According to r2SCAN+rVV10, the reaction H2O(g) + H* → OH* + H2(g) (exchange with a surface group; the molecule's H atom bonds to the surface group's H atom, and the rest of the molecule stays on the surface) at a surface Al atom on otherwise clean (10-10)-oriented AlN surface (1.23 nm² slab cell) has a d(H–H) at the TS (bond formed) of 0.77 Å, a d(O–H) at the TS (bond cleaved) of 2.05 Å, a d(Al–H) at the TS (bond cleaved) of 2.07 Å and a minimum possible magnitude of the imaginary frequency at the saddle point of 163 cm-1.